Computed values

Compound; Space group; Case; Method; Binding energy (positive if they attract) (Ba_Hf(-2) + Nb_Hf(+1) → Ba_Hf–Nb_Hf(-1)) [eV]; Binding energy (positive if they attract) (Ba_Hf(-2) + Nb_Hf(0) → Ba_Hf–Nb_Hf(-2)) [eV]; Binding energy (positive if they attract) (Ba_Hf(-2) + Nb_Hf(-1) → Ba_Hf–Nb_Hf(-3)) [eV]
monoclinic HfO2; P2_1/c; Nb_Hf–Ba_Hf; DFT-r2SCAN; 0.69; 0.26; -0.25